First-principles data

Q: What does r²SCAN on HSE06 geometries give for substitutional Mn on the Ti site (MnTi) in rutile titania [P4₂/mnm, no. 136] (charge -2, spin 5/2, about D2h symmetry, nucleus: Mn with 6 O at 2.07 to 2.11 Å, part of the defect and with the most spin) (remark: not checked against measurements)?
A: The ⁵⁵Mn quadrupole coupling constant CQ is 15.0 MHz.

Task: estimate the PBEsol on HSE06 geometries result for Mn on Si's site in 3C-SiC [F-43m] (3C polytype, charge -2, spin 5/2, about Td symmetry, nucleus: Mn with 4 C at 2.06 Å, part of the defect and with the most spin) (remark: not checked against measurements).
Answer: ⁵⁵Mn quadrupole coupling constant CQ 0.00 MHz

Task: estimate the DD-PBE0 on HSE06 geometries result for substitutional P on the N site neighboring substitutional Mn on the Ga site (PN–MnGa) in hexagonal gallium(III) nitride (charge +1, spin 3/2, about Cs symmetry, nucleus: Mn with 3 N at 1.88 to 1.89 Å and 1 P at 2.21 Å, part of the defect and with the most spin) (remark: not checked against measurements).
Answer: ⁵⁵Mn quadrupole coupling constant CQ -76.4 MHz